{"formula": "β-Si3N4(0001) surface with 6.0 NH2/nm² and 6.0 NH/nm²", "case": "reaction N-AlMeCl* + NH3 → N-AlCl(NH2)* + CH4 (co-reactant's ligand exchange; following N-H* + AlMe2Cl → N-AlMeCl* + CH4; the grafted Al is bonded to one N and two NH2 of the surface), surface cell area 1.50 nm²", "xc": "ωB97M-V//r²SCAN+rVV10", "remark": "not checked against measurements", "adsorption energy before reaction (negative if bound) [eV]": -0.39, "reaction energy (from the separated reactants to the separated products) [eV]": -0.94, "reaction energy (from the separated reactants to the adsorbed products, before desorption) [eV]": -1.12, "desorption energy of the gaseous product [eV]": 0.18}
{"formula": "the reaction HCOOH* + Cl* → HCOO* + HCl* on Mo(110)", "xc": "harmonic transition-state theory on RPBE//rev-vdW-DF2", "log10 of the forward rate constant in s⁻¹ (200 °C, per site at unit coverages)": 0.0, "log10 of the forward rate constant in s⁻¹ (300 °C, per site at unit coverages)": 2.3, "log10 of the forward rate constant in s⁻¹ (400 °C, per site at unit coverages)": 4.0, "log10 of the backward rate constant in s⁻¹ (300 °C, per site at unit coverages)": 10.3}
{"formula": "bare (0001)-oriented cobalt surface", "case": "ordered monolayer of the alcohol C8H18O (R-OH → RO* + ½ H2, R = octyl), molecules packed at 4.76 per nm², 1 to a cell", "xc": "optB88-vdW on rev-vdW-DF2 geometries", "remark": "this kind of calculation missed its lab check; such changes were mostly too negative; noisy by about 0.05 eV", "change in work function on coating [eV]": -2.03}
{"formula": "Cu", "sg": "Fm-3m", "case": "In_Cu at the (111) intrinsic stacking fault", "xc": "RPBE on r²SCAN geometries", "remark": "not checked against measurements", "segregation energy (on the site nearest the fault plane, negative if bound) [eV]": -0.052}
{"formula": "H2O on the bare (0001) facet of hexagonal La2O3", "case": "adsorbed without dissociation, 0.83/nm²", "xc": "r²SCAN+rVV10", "deformation energy of the surface [eV]": 0.08, "deformation energy of the adsorbate [eV]": 0.04, "interaction energy of the deformed adsorbate and surface [eV]": -0.82, "nonlocal dispersion term of the adsorption energy [eV]": -0.10, "zero-point energy change on adsorption [eV]": 0.08, "highest harmonic wavenumber of the adsorbate [cm-1]": 3850}
{"formula": "bare anatase TiO2(101)", "case": "ordered monolayer of the thiol C12H10S (R-SH → RS* + H*, R = biphenyl-4-yl, H* on a surface anion), 5.17 molecules per nm², 2 per cell", "xc": "rev-vdW-DF2", "remark": "this kind of calculation missed its lab check", "monolayer thickness (from the uncoated surface's top atom to the molecules', not counting H) [Å]": 10.1}
{"formula": "fcc Ir Σ3(112)[1-10] symmetrical tilt grain boundary with B solute", "case": "solute on the Ir site 0.8 Å away from the interface plane, boundary area of 0.72 nm² per solute atom", "xc": "r2SCAN meta-GGA", "remark": "this method missed its lab check; the solute relaxes over 1 Å off that site", "segregation energy from an interstitial site in bulk Ir (negative if bound) [eV]": -0.17}
{"formula": "free pair of neutral beryllium and selenium atoms", "case": "lowest-lying state found, measured from the free-atom dissociation limit", "xc": "scalar-relativistic r²SCAN", "remark": "not checked against measurements", "interaction energy (0.8 Å apart) [eV]": 67.82, "interaction energy (0.9 Å apart) [eV]": 44.34, "interaction energy (1 Å apart) [eV]": 28.99, "interaction energy (1.1 Å apart) [eV]": 18.22, "interaction energy (1.2 Å apart) [eV]": 10.55, "interaction energy (1.3 Å apart) [eV]": 5.207}
{"formula": "Ru (0001), bare", "case": "reaction HfCp(NMe2)3 → C11H22HfN3* + H* (by C-H scission; HfCp(NMe2)3 = (cyclopentadienyl)tris(dimethylamido)hafnium) at a full inhibitor layer of C6H6 (bound by C6H6 → C6H6*; 2.5 per nm²), A = 1.57 nm², P = 10 Pa", "xc": "transition-state theory on r²SCAN+rVV10", "remark": "not checked against measurements; includes a rearrangement of the surface; the inhibitors move aside, over an unknown barrier; with estimated vibrations", "log10 of the reverse rate constant in s⁻¹ (250 °C)": 4.5}
{"formula": "monoclinic HfO2", "sg": "P2_1/c", "case": "pair made of the O vacancy and substitutional Ti on the Hf site, charge 0, spin 1, on the O site with 3 Hf at a mean 2.08 Å, about C1 symmetry, nucleus: Hf with 7 O at 2.05 to 2.25 Å, 6.19 Å from the atom with the most spin", "xc": "DD-PBE0 on HSE06 geometries", "remark": "hardly checked against measurements for such a metal; the isotropic part lacks core polarization", "isotropic ¹⁷⁷Hf hyperfine coupling a [MHz]": 5.18, "axial ¹⁷⁷Hf hyperfine coupling b (A∥ = a + 2b) [MHz]": 0.22}
{"formula": "process CHF2CF2CH2F(g) + e⁻ → CHF2CF2CHF(g) + H⁺(g) + 2e⁻", "case": "parent molecule: 1,1,2,2,3-pentafluoropropane", "xc": "ωB97M-V//ωB97X-D3(BJ)", "thermochemical threshold energy at 0 K [eV]": 17.73}
{"formula": "gas-phase ion-pair formation e⁻ + Ir(EtCp)(CO)2 → Ir(CO)2⁻ + EtCp⁺ + e⁻", "xc": "PBE0-D3(BJ)//ωB97X-D3(BJ)", "remark": "not checked against measurements; a ground state's spin is unsure", "thermochemical threshold energy at 0 K [eV]": 9.92}
{"formula": "the gas-phase dissociative ionization e⁻ + MoF → Mo⁺ + F + 2 e⁻", "xc": "CCSD(T)//ωB97X-D3(BJ)", "remark": "not checked against measurements", "thermochemical threshold energy at 0 K [eV]": 11.85}
{"formula": "trivalent Si center back-bonded to two Si atoms and one O atom near the Si(001)/HfO2 interface", "case": "0.6 Å inside the Si from interface 2, where its bottom (001) surface meets HfO2", "xc": "HSE06 hybrid DFT", "remark": "one site in one model", "net spin moment (charge state -1) [μB]": 0.00, "length of the Si atom's shortest bond, to O (charge state -1) [Å]": 1.703, "intrinsic atomic orbital (IAO) charge of the Si atom (charge state -1) [e]": 0.20}
{"formula": "clean surface of InGaZnO4 in the amorphous phase", "case": "surface Zn atom (bonded to 3 O, and to N of the adsorbate; 1.6 Å below the adsorbate-free surface's top heavy atom; one of 2 alike) beside intact adsorbed N2H4, 0.86 nm⁻² coverage", "xc": "HSE06 ΔSCF on r²SCAN+rVV10 geometries", "remark": "its lab check passed, but had no case like this; one small patch, and a learned potential made the glass", "core-level Zn 2p3/2 binding-energy shift (relative to the substrate's own line) [eV]": 0.41}
{"formula": "rock-salt MgO", "case": "pair made of H at an interstitial site and the Mg vacancy, charge +1, spin 1, about Cs symmetry, nucleus: O with 5 Mg at 2.05 to 2.09 Å, 3.03 Å from the atom with the most spin, mean of 2 alike", "xc": "HSE06 hybrid DFT", "remark": "HSE06, which gave the structure, may spread the hole too far", "net p spin on the atom (in its PAW sphere) [electrons]": 0.102}
{"formula": "Dy-doped polar orthorhombic ZrO2 (Pca2₁) with Dy on 12.5% of cation sites and charge-compensating vacancies on 3.12% of O sites", "case": "0 GPa, Zr28Dy4O62 quasirandom supercell, single configuration", "xc": "DFT-LDA", "remark": "not checked against measurements; a more distorted form of the stress-free polar phase is lower", "mean optical permittivity": 5.29}
{"formula": "hydroxylated monoclinic ZrO2(-111), with 4.5 bridging OH per nm²", "case": "C atom (in C5H9O2; bonded to 2 O and C) of reacted tBuCOOH (split into C5H9O2 (on Zr) and H (on O)), coverage 0.75 per nm²", "xc": "r²SCAN ΔSCF on r²SCAN+rVV10 geometries", "remark": "not checked against measurements; other products may be lower; less sure, as electrons probably drifted into a level that the hole pulls down", "core-level C 1s binding-energy shift (relative to C bonded to 2 O and C in gaseous tBuCOOH) [eV]": -1.51, "final-state (screening) part of the C 1s shift (relative to C bonded to 2 O and C in gaseous tBuCOOH) [eV]": -1.77}
{"formula": "free pair of neutral vanadium and bromine atoms", "case": "lowest-energy spin-unrestricted solution found", "xc": "scalar-relativistic Hartree-Fock", "remark": "unlike r2SCAN's", "net number of unpaired spins (0.35 Å apart)": 2, "net number of unpaired spins (0.9 Å apart)": 4, "net number of unpaired spins (1 Å apart)": 6, "net number of unpaired spins (1.3 Å apart)": 2, "net number of unpaired spins (1.4 Å apart)": 2, "net number of unpaired spins (1.5 Å apart)": 4}
{"formula": "Pca21-phase Hf0.5Zr0.5O2 doped with 3.12% Y and 3.12% Sc (cation-site basis) and containing 1.56% compensating O vacancies (O-site basis)", "case": "all stresses relaxed to zero, one SQS model Hf15Zr15YScO63, homogeneous (not domain-wall) switching with polar and spacer layers swapped", "xc": "r²SCAN+rVV10", "remark": "this method missed its lab check; another path to the same state is lower; real films switch at far lower fields", "intrinsic coercive field from the path's steepest slope (forward) [MV/cm]": 17.9, "intrinsic coercive field from the path's steepest slope (backward) [MV/cm]": 13.4}
{"formula": "bare Si(100), with buckled dimers (p(2×2))", "case": "reaction SiCl4 → SiCl3* + Cl* (dissociative adsorption), 1.18 nm² surface cell", "xc": "RPBE//r²SCAN+rVV10", "remark": "r2SCAN+rVV10 missed its lab check on barriers", "activation barrier (from the adsorbed state) [eV]": 0.49, "transition-state energy (relative to the separated reactants) [eV]": 0.73, "reverse barrier [eV]": 2.03, "overall barrier (largest rise from any state to a later one) [eV]": 0.73}
{"formula": "ClO3F → ClO2F + O (gas phase)", "xc": "CCSD(T)//ωB97X-D3(BJ)", "remark": "not checked against measurements", "bond dissociation energy at 0 K [eV]": 2.11}
{"formula": "substitutional La_Al in the a-Al2O3-based stack between W(110) electrodes, O excess 6.2 nm⁻²", "case": "2.9 Å from the electrode's outer plane at interface 1, at a site bonded to 4 O, 8.8×10¹³ per cm²", "xc": "HSE06 hybrid DFT", "remark": "one site in one model; includes a wider rearrangement of the stack; only its sign was checked against measurements", "shift of the electron barrier (positive if the effective work function rises) [eV]": 0.31}
{"formula": "CH(ads) → C(ads) + H(ads) on Rh(111)", "xc": "r²SCAN+rVV10//rev-vdW-DF2", "remark": "not checked against measurements; the slab's lower magnetic state isn't used", "reaction energy (each species adsorbed separately) [eV]": 0.17}
{"formula": "CH3CCCCH3* → CH3CCCCH2* + H* on Co/Si-terminated CoSi2(110)", "xc": "rev-vdW-DF2", "remark": "not checked against measurements", "reaction energy (each species adsorbed separately) [eV]": 0.08}
{"formula": "non-crystalline In–Ga–Zn oxide with [In]:[Ga]:[Zn] = 5:1:3", "case": "O atom (bonded to 3 In; 2.81 Å from the defect) at an O vacancy holding one H (charge +1; as H on metal; the missing O was bonded to 3 In and 1 Zn; nearest metals Zn at 1.8 Å, In at 2.2 Å, In at 2.3 Å, In at 2.5 Å and In at 3.6 Å)", "xc": "r2SCAN meta-GGA", "remark": "not checked against measurements; a learned potential made the glass; without the cell's charged background, about 0.2 eV higher per unit of positive charge; with the core hole its sign may differ", "initial-state O 1s binding-energy shift (relative to its element's mean in the defect-free film) [eV]": -0.78, "initial-state O 1s binding-energy shift (relative to the same atom without the defect) [eV]": 0.11}
{"formula": "indium zinc oxide (amorphous, 1 In per 1 Zn)", "case": "H atom (neighbours In at 1.75 Å (which has 3 O), In at 1.90 Å (4 O); nearest O at 2.31 and 2.71 Å) at interstitial H (charge -1; as H on metal; nearest metals In at 1.7 Å, In at 1.9 Å, In at 2.7 Å, In at 2.8 Å and In at 3.4 Å)", "xc": "r2SCAN meta-GGA", "remark": "such values missed their lab check, which had only other elements; a learned potential made the glass; usually not the lowest form at this charge", "quadrupole coupling C_Q of ²H [MHz]": 0.074, "field-gradient asymmetry η": 0.32}
{"formula": "TiN(100) (bare) versus OH-terminated a-SiO2 at 4.1 per nm²", "case": "initial uptake of (2,4-dimethylpentadienyl)(ethylcyclopentadienyl)ruthenium after the inhibitor pyridine (100 Pa; a layer with a one-molecule gap in each cell wherever it stays), under 10 Pa of precursor", "xc": "transition-state theory on optB88-vdW//r²SCAN+rVV10 (no better than guessing on published processes)", "remark": "r2SCAN+rVV10 missed its lab check on sticking probabilities; first steps on ideal surfaces, not a film's selectivity; one patch of a glass that a learned potential made; the slab has a lower form; this approach missed its lab check on selectivity; uptake on SiO2 is rough; uptake on TiN(100) may be too low", "log10 of the uptake rate on TiN(100) over that on SiO2 (250 °C)": -52.7, "log10 of the uptake rate on TiN(100) over that on SiO2 (350 °C)": -45.2}
{"formula": "exit-channel complex of the gas-phase BCl3 + Al(CH3)3 → BCl2CH3 + Al(CH3)2Cl ligand exchange", "case": "multiplicity: singlet", "xc": "ωB97X-D3(BJ)", "Al-Cl distance (bond that the reaction forms) [Å]": 2.30, "Al-Cl Mayer bond order (bond that the reaction forms)": 0.62}
{"formula": "bare (110) face of RuAl", "case": "Si atom (bonded to O and 3 C) of intact adsorbed SiMe3(OH), 1.00 nm⁻² coverage", "xc": "r²SCAN ΔSCF on r²SCAN+rVV10 geometries", "remark": "not checked against measurements; the hole is probably overscreened in this small cell", "core-level Si 2p3/2 binding-energy shift (relative to Si bonded to O and 3 C in gaseous SiMe3(OH), after adding the adsorbate-free surface's work function) [eV]": -0.25, "final-state (screening) part of the Si 2p3/2 shift (relative to Si bonded to O and 3 C in gaseous SiMe3(OH), after adding the adsorbate-free surface's work function) [eV]": -1.73}
{"formula": "CO adsorbed on Ni/Si-terminated NiSi(111)", "case": "1.16 nm² surface supercell", "xc": "RPBE//rev-vdW-DF2", "remark": "not checked against measurements", "mean adsorption energy per adsorbate (negative if bound) (0.9 per nm²) [eV]": -0.40, "mean adsorption energy per adsorbate (negative if bound) (3.5 per nm²) [eV]": -0.63, "mean adsorption energy per adsorbate (negative if bound) (5.2 per nm²) [eV]": -0.73, "mean adsorption energy per adsorbate (negative if bound) (6.9 per nm²) [eV]": -0.59, "mean adsorption energy per adsorbate (negative if bound) (8.6 per nm²) [eV]": -0.47, "mean adsorption energy per adsorbate (negative if bound) (10.4 per nm²) [eV]": -0.36}
{"formula": "free pair of neutral magnesium and argon atoms", "case": "lowest-energy spin-unrestricted solution found", "xc": "scalar-relativistic r²SCAN", "net number of unpaired spins (3 Å apart)": 0.00, "net number of unpaired spins (3.25 Å apart)": 0.00, "net number of unpaired spins (3.5 Å apart)": 0.00, "net number of unpaired spins (3.75 Å apart)": 0.00}